formula & symmetry & system & theory & intraband plasma frequency [eV] \\
\hline
tetragonal MgIn$_{2}$ & I4/mmm, tetragonal & wavelength: 633, thickness: 10 & PBEsol, from the optical spectrum & 9.18 \\
LiLaSn2 & Cmcm & - & r2SCAN, from the optical spectrum & 3.26 \\
rhombohedral Nb$_{7}$Mo$_{2}$Pd & R$\bar{3}$m, rhombohedral & wavelength: 633, thickness: 10 & r2SCAN, from the optical spectrum & 4.48 \\
cubic PdAl$_{2}$ & Fm$\bar{3}$m, cubic & wavelength: 633, thickness: 10 & PBE, from the optical spectrum & 8.27 \\